Calculated properties

Crystal  Symmetry  Case  Theory  Remark  Result
cubic ordered Ga0.875Al0.125As  #216  substitutional C impurity at the Ga site (CGa), ordered alloy, Wyckoff position 4a, coordinated by 4 As at an average distance of 2.46 Å  DD-RSH-CAM  this method missed its lab check on levels  emission width at 300 K (hole capture at charge 0) 0.20 eV
PbF2(111) in the β phase  -  reaction PbBr* + F* → Pb vacancy + PbFBr(g) at a top Pb atom (originally bonded to 7 F), surface area of 1.35 nm² per cell  RPBE//r2SCAN+rVV10  not checked against measurements; may include a rearrangement of the surface; the vacancy's form may be peculiar to r2SCAN+rVV10  desorption energy of the etch product 1.79 eV
clean m-ZrO2(-111)  -  C atom (bonded to 3 H and C; 2.3 Å above the adsorbate-free surface's top heavy atom) of intact adsorbed AlEt3, areal coverage of 0.75 per square nanometer  HSE06 ΔSCF on r2SCAN+rVV10 geometries  its lab check passed, but had no case like this  core-level C 1s binding energy (from the vacuum level of the adsorbate-free surface, calibrated to one measured line) 289.22 eV
bare TiN(100)  -  reaction ZnEt* → Zn* + Et* (further dissociation; following ZnEt2 → ZnEt* + Et*; the grafted Zn is bonded to one N of the surface), 1.16 nm² cell  r2SCAN+rVV10  -  Zn-C distance at the transition state (a bond that the reaction breaks) 2.41 Å; lower bound on the transition state's imaginary frequency 46 cm-1
amorphous In-Zn oxide (In:Zn = 5:1)  -  In atom (neighbours O at 2.05, 2.07 and 2.18 Å; H at 1.86 and 1.88 Å; nearest metal In at 3.27 Å; 1.78 Å from the defect) at an O vacancy holding two H (charge 0; as two H on metals; the missing O was bonded to 3 In; nearest metals In at 1.8 Å, In at 2.2 Å, In at 2.3 Å, In at 3.1 Å and In at 3.3 Å)  r2SCAN ΔSCF  not checked against measurements; a learned potential made the glass; includes a lasting rearrangement of the glass  core-level In 3d binding-energy shift (relative to its element's mean in the defect-free film) -0.03 eV
amorphous In-Ga oxide (In:Ga = 1:1)  -  In atom (bonded to 6 O; 2.24 Å from the defect) at an O vacancy (charge +2; the missing O was bonded to 4 In; nearest metals In at 2.1 Å, In at 2.2 Å, In at 2.2 Å, In at 2.2 Å and Ga at 3.4 Å)  LAK on r2SCAN geometries  such values missed their lab check, which had only other elements; a learned potential made the glass  quadrupole coupling C_Q of ¹¹⁵In -154 MHz
hydrolysis of the Ge–Se bond in the GeSe cluster model GeH2(OH)-SeGeH3 by H2O in aqueous solution  -  in neat water with 3 additional explicit waters, direct route without adduct formation  PBE0-D3(BJ)/SMD//B3LYP-D4  this method missed its lab check  Gibbs energy barrier at 25 °C (largest rise from the reactants or any minimum reached first) 67.8 kJ/mol; log10 of the Eyring rate per bond in s⁻¹ (25 °C, in pure water) 0.9
dissociation step *CHCHCH → *C2H2 + *CH on the (111) facet of Pt  -  -  rev-vdW-DF2  -  C-C distance in the transition state (breaking bond) 1.95 Å; magnitude of the transition state's imaginary frequency (rigid slab) 571 cm-1; net Bader charge on the adsorbate in the transition state -0.22 e; zero-point correction to the forward barrier -0.10 eV
gaseous SeCl(NHtBu)  -  name: (tert-butylamido)chloroselenium  binary-encounter-Bethe (BEB) theory on G0W0 levels//ωB97X-D3(BJ)  not checked against measurements  electron-impact ionization rate coefficient (Maxwellian electrons, kT = 2 eV) 6.6e-16 m³/s; electron-impact ionization rate coefficient (Maxwellian electrons, kT = 3 eV) 5e-15 m³/s; electron-impact ionization rate coefficient (Maxwellian electrons, kT = 5 eV) 3.1e-14 m³/s; electron-impact ionization rate coefficient (Maxwellian electrons, kT = 10 eV) 1.6e-13 m³/s
conversion of aqueous [Ce(SO4)(H2O)7]²⁺ and H2O into [Ce(SO4)(OH)(H2O)7]⁺ and H⁺  -  ligand, in any protonation state: sulfate  r2SCAN-D4/SMD//B3LYP-D4 with no outer waters and a literature proton hydration energy  the same calculation in ωB97M-V/SMD missed its lab check; the method's mean absolute error on like measurements is 4.0 log units  pKa at 25 °C -1.9
Si–O bond-breaking reaction of the SiO2 model cluster Si(OSiH3)3-OSiH3 with HF and HCl in water  -  associative route in 1 M pre-associated etchant with 3 extra explicit solvent waters  ωB97M-V/SMD//B3LYP-D4  this method missed its lab check; in ωB97M-V/SMD it lies below a neighboring minimum, so is no barrier from that side  Gibbs energy of the second transition state relative to the separated reactants (H transfer, 25 °C) 57.5 kJ/mol
reaction between surface-bound Si3H8 and one bromine adatom that leaves SiH3SiH2SiH2 and HBr adsorbed on the Si-terminated (10-11) face of hexagonal MoSi2  -  -  r2SCAN+rVV10//rev-vdW-DF2  not checked against measurements; the surface itself rearranges; a bond is so stretched that an adsorbate may be little more than its pieces  reaction energy (each species adsorbed separately) 0.36 eV